First-principles data

Task: estimate the DFT-r2SCAN result for V2Sn (I4/mmm, #139).
Answer: cell length a 3.254 Å, c 8.880 Å, density 7.794 g cm⁻³, average nearest-neighbor distance ⟨dNN⟩ 2.641 Å and minimum interatomic distance 2.567 Å

Task: estimate the DFT-r2SCAN result for the point defect Ti_Hf in Hf2FeIr (Fm-3m, #225) (1-in-16 replacement) (remark: doubtful).
Answer: density of states within about 0.4 eV of the Fermi energy 0.431 states/eV per atom, spin polarization ratio near the Fermi energy 42.21 %, total magnetic moment per cell 7.87 Bohr magnetons and maximum spin magnetic moment on a single atom 1.794 Bohr magnetons

Task: estimate the DFT-r2SCAN result for ordered Cd1.5Hg2.5BeSTe4 (Pm, #6).
Answer: formation enthalpy -0.32 eV per atom

Task: estimate the DFT-HSE06 result for the Hf5NbRh4 (110) surface (P4/mmm, #123) (d_slab = 4.7 Å) (remark: doubtful: it includes the strain energy of another functional's geometry).
Answer: surface formation energy 1.70 J/m²

Q: What does HSEsol give for the (100) surface of LiSbS (P21/m) (8.8 Å film) (remark: doubtful: it includes the strain energy of another functional's geometry)?
A: The surface formation energy is 0.28 J/m².

Task: estimate the DFT-PBEsol result for the RbAmO2F2 (11-20) surface (R-3m, #166) (d_slab = 8.5 Å).
Answer: maximum spin magnetic moment on a single atom 3.419 Bohr magnetons

Q: What does DFT-r2SCAN give for the (10-10) surface of Zr3Ni4Si2 (P-62m) (10.9 Å film)?
A: The calculated energy band gap is 0.00 eV.

Q: What does DFT-PBEsol give for the point defect Bi_Sn in La3SnO3 (C2/m, #12) (1-in-4 replacement) (remark: doubtful: the average over energy may be far from the value at the Fermi level itself, and can even change the other way)?
A: The density of states within about 0.4 eV of the Fermi energy is 0.224 states/eV per atom.

Q: What does DFT (LDA) give for a sheet of Hf3Ti2S10 (C2/m) (2 layers)?
A: The CBM depth below vacuum is 5.93 eV.

Q: What does optB86b-vdW give for A-type yttria (P-3m1, #164)?
A: The calculated energy band gap is 4.17 eV.
Experimentally, Y2O3 (Ia-3) has a band gap of 5.6 eV (approximate value).

Task: estimate the DFT-r2SCAN result for the Sc5As4Se (110) surface (I4/m, #87) (d_slab = 12.1 Å).
Answer: WF 3.78 eV

Q: What does DFT-HSE06 give for the Ga4SiO8 (001) surface (C2/m, #12) (d_slab = 15.1 Å)?
A: The CBM depth below vacuum is 4.82 eV.

Task: estimate the DFT-HSE06 result for the (010) surface of Si (silicon) (P21/m, #11) (7.7 Å thick hydrogen-passivated film).
Answer: CBM depth below vacuum 2.83 eV

Q: What does DFT-r2SCAN give for the Ta4N5 (100) surface (I4/m, #87) (d_slab = 3.4 Å)?
A: The density of states within about 0.2 eV of the Fermi energy is 0.264 states/eV per atom.

Q: What does DFT-r2SCAN give for the (110) surface of WAs2 (Cmc21) (12.6 Å film)?
A: The density of states within about 0.2 eV of the Fermi energy is 0.355 states/eV per atom.

Q: What does DFT-PBEsol give for MnAlSi (I4mm, #107) (remark: doubtful)?
A: The total (electronic + ionic) dielectric constant is 45.0.